DFT results

SiO2(101) (α-cristobalite, 4.9 single silanols/nm²), band of the skeletal bend at CH bonded to two C and Hf (mixed with the skeletal bend at Hf bonded to five C, two N and O; bend of CH bonded to two C and Hf; the higher in wavenumber of 2 such; 2 modes per cell) at the reacting site before the step O-Hf(C5H5)(NMe2)2* → O-HfH(C5H5)(NMe2)* + MeN=CH2 (earlier: HfCp(NMe2)3 binds at O-H and loses NMe2 as HNMe2), cell covering 1.6 square nanometres / DFT-PBEsol (remark: not checked against measurements; rough, from few k-points) / infrared intensity (per cell, summed over both in-plane directions) 2.1 km/mol
clean Si(001)-2×1, band of the symmetric Si-H stretch of SiH3 bonded to Sn (one mode per cell) at the reacting site after the step SiH4(g) → SiH3* + H* (at the two atoms of one dimer (bare Si and bare Sn)), 2.4 nm² cell / DFT-PBEsol (remark: not checked against measurements; the product may have lower forms) / infrared intensity (per cell, field normal to the surface) 13 km/mol
β-Si3N4(0001) covered with NH2 (6.0 nm⁻²) and NH (6.0 nm⁻²), band of the C-H stretch of CH3 bonded to N (the 2nd highest in wavenumber of 3 such; one mode per cell) at the reacting site after the step N-H* + HfCp(NMe2)3 → N-Hf(C5H5)(NMe2)2* + HNMe2, cell covering 1.5 square nanometres / DFT-PBEsol (remark: not checked against measurements; the product may have lower forms; rough, from few k-points) / infrared intensity (per cell, summed over both in-plane directions) 15 km/mol